DFT results

Q: What does RPBE//rev-vdW-DF2 give for NH adsorbed on Rh(111) (remark: the same calculation in rev-vdW-DF2 missed its lab check)?
A: The formation energy with NH3(g) and H2(g) as reference states is 0.26 eV.

Task: estimate the rev-vdW-DF2 result for CCHCHCHCCHC adsorbed on Ru(10-11) (remark: this method missed its lab check).
Answer: formation energy with CH4(g) and H2(g) as reference states 5.30 eV

Q: What does HISS give for interstitial oxygen in amorphous InGaZnO4 (at a site where it rests at charge 0 as a peroxide ion, with O bonded to In at 2.22 Å, and O bonded to Ga at 1.92 Å, Ga at 2.08 Å, In at 2.39 Å, Fermi level at the conduction band minimum, against ½O2) (remark: a learned potential made the glass; not checked against measurements, and a related check on crystals missed; one site in one model; includes a lasting rearrangement of the glass)?
A: The charged-state formation energy (q = -2) is -1.98 eV.

Q: What does optB88-vdW//rev-vdW-DF2 give for atomic H adsorbed on Mo(321) precovered with 10.8 H per nm² (1.11 nm² cell) (remark: the same calculation in rev-vdW-DF2 missed its lab check on clean surfaces)?
A: The ΔE_f (vs. H2(g)) is -0.33 eV and the coverage-induced change in adsorption energy from the clean surface (positive if weaker) is 0.43 eV.